Simulation summary

According to r2SCAN+D3(BJ), α-CO (space group P213) (at 1 GPa) has a theoretical E_g^dir of 6.132 eV.